First-principles data

La5SnGe2 [I4/mcm, #140]
functional: r²SCAN
site moments (Sn): -0.05 μB
site moments (Ge): -0.05 μB

CaNiAl9 [P6_3/mmc, #194]
functional: r²SCAN
elastic constant (C11): 116 GPa
elastic constant (C12): 58.7 GPa
elastic constant (C13): 49.4 GPa
elastic constant (C33): 182 GPa
elastic constant (C44): 47.2 GPa

Rh7Ga [Fm-3m, #225]
functional: r²SCAN
colour CIELAB (L*): 91
colour CIELAB (a*): 0.00
colour CIELAB (b*): 6
colour CIELAB (C*): 6

Co3Pd [P-6m2, #187]
functional: r²SCAN
log moment slope with log volume: 0.47
hydrostatic bulk modulus: 202 GPa